Compound, Symmetry, Case, Functional, Density of states N(E) averaged over approximately E_F ± 0.2 eV [states/eV per atom]
C₃La₂MoW (010), Cm, t_film = 3.4 Å, DFT-r2SCAN, 0.645
NbS₈Zr₃, R3̄m, "two-dimensional (2D) nanosheet, number of layers: 1", rev-vdW-DF2, 0.403
CN₂Sc₆, -, "thin (100)-oriented layer, film thickness ~14 Å, plane indexed on the ordered lattice", DFT-HSE06, 0.493
V2MoAu, P4/nmm, "(001) surface, 12.3 Å film", DFT-PBEsol, 0.886